Calculated properties

Zn2OS [Pmmn] / mBEEF / enthalpy of formation: -0.96 eV atom⁻¹
PtPdCoNi [Imma] / HSE06 / enthalpy of formation: -0.41 eV atom⁻¹
SnHgS2 [P3m1] / HSE06 (remark: doubtful: it relaxed to a cell whose proportions differ from the given one's by over 8%) / enthalpy of formation: -0.30 eV atom⁻¹
HfZrSe4 [C2/m] / optB86b-vdW (remark: doubtful: it includes the strain energy of another functional's geometry) / enthalpy of formation: -1.36 eV atom⁻¹
BeRb2O2 [I4/mmm] / PBEsol / enthalpy of formation: -1.73 eV atom⁻¹
CdHg2Be2Te5 [R3m] / PBEsol / enthalpy of formation: -0.18 eV atom⁻¹
Al2CuNiZn2Ti2 [P-4m2] / optB86b-vdW / enthalpy of formation: -0.31 eV atom⁻¹
Zn4PbSeTe4 [R3m] / PET-OMat-S (machine-learned potential) / enthalpy of formation: -0.43 eV atom⁻¹
LaInS2 [R-3m] / RPA@r2SCAN / enthalpy of formation: -1.64 eV atom⁻¹
HgAg2SiSe3Te [Cm] / LDA / enthalpy of formation: -0.16 eV atom⁻¹
NbSi [Cmcm] / PET-MAD-S 1.6 (machine-learned potential) / enthalpy of formation: -0.66 eV atom⁻¹
TiZrSb [I4mm] / r2SCAN+SOC / enthalpy of formation: -0.52 eV atom⁻¹
Ca2SbBr [P4/mmm] / HSE06 (remark: doubtful: it includes the strain energy of another functional's geometry) / enthalpy of formation: -1.52 eV atom⁻¹
TiNaKRbOF5 [Imm2] / HSE06 / enthalpy of formation: -3.17 eV atom⁻¹
P2Se [P21/m] / LDA / enthalpy of formation: -0.03 eV atom⁻¹
Sc2SnSe4 [R-3m] / HSE06 (remark: doubtful: it includes the strain energy of another functional's geometry) / enthalpy of formation: -1.42 eV atom⁻¹
KCoSe2 [R3m] / mBEEF / enthalpy of formation: -0.69 eV atom⁻¹
AuLa2Sr [P4mm] / PET-OMat-S (machine-learned potential) / enthalpy of formation: -0.37 eV atom⁻¹
Ag2SrBaGe6 [Amm2] / HSE06 / enthalpy of formation: -0.29 eV atom⁻¹
Mn4C5 [I4/m] / HSE06 / enthalpy of formation: 1.02 eV atom⁻¹
SnPbSi [P-3m1] / r2SCAN+SOC / enthalpy of formation: 0.34 eV atom⁻¹
Mg3HfTi2N6 [C2/m] / MACE-MPA-0 (machine-learned potential) / enthalpy of formation: -1.41 eV atom⁻¹
NiTi2 [I4/mmm] / PBEsol / enthalpy of formation: -0.31 eV atom⁻¹ [lab value: NiTi2 (Fd-3m): formation enthalpy -20 kcal/mol, or -0.289 eV/atom (298 K)]
Cs3TaSe2Po2 [Fmm2] / PBEsol+SOC (remark: doubtful: it includes the strain energy of another functional's geometry) / enthalpy of formation: -0.78 eV atom⁻¹
Si3Sn [Pm-3m] / r2SCAN / enthalpy of formation: 0.84 eV atom⁻¹
NbRuIrCo [Pmmm] / mBEEF / enthalpy of formation: -0.35 eV atom⁻¹
PtMoTi2 [Fm-3m] / r2SCAN / enthalpy of formation: -0.71 eV atom⁻¹
Al2ZnNiEu [I4mm] / PET-OMat-S (machine-learned potential) / enthalpy of formation: -0.42 eV atom⁻¹
Zr2CS [R3m] / r2SCAN / enthalpy of formation: -1.57 eV atom⁻¹
SnCd2K2Te4 [C2/m] / r2SCAN+SOC / enthalpy of formation: -0.74 eV atom⁻¹
PdSi2 [Pnnm] / r2SCAN+rVV10 / enthalpy of formation: -0.19 eV atom⁻¹
AlMo [Cmmm] / PBEsol / enthalpy of formation: -0.12 eV atom⁻¹